DFT results

When low-pressure Mg3BN3 (anion: N) is calculated with r2SCAN meta-GGA, the energy of hydrolysis to NH3 is -2.74 eV per H₂O.
We ran HSE06 hybrid DFT on WBaN3 (P2_1/c) (anion: N) and found that its energy of hydrolysis to NH3 is -1.85 eV per H₂O.
When Hf4N5 (I4/m) (anion: N) is calculated with r2SCAN meta-GGA, the energy of hydrolysis to NH3 is -1.76 eV per H₂O.